Within transition-state theory on rev-vdW-DF2//r2SCAN+rVV10, RuO4 adsorbed on a full inhibitor layer of methanesulfonic acid (bound by MeSO3H + OH* → CH3SO3* + H2O; 3.4 per nm²) on a-SiO2 with a surface OH coverage of 4.1 per nm² (slab cell with a surface area of 1.45 nm²) (remark: not checked against measurements; one patch of a glass that a learned potential made; the slab has a lower form; with estimated vibrations) is found to have an Arrhenius activation energy of molecular desorption at 250 °C of 0.28 eV, a log10 of the molecular desorption rate constant in s⁻¹ at 150 °C of 12.0, a log10 of the molecular desorption rate constant in s⁻¹ at 250 °C of 12.7 and a log10 of the molecular desorption rate constant in s⁻¹ at 350 °C of 13.1.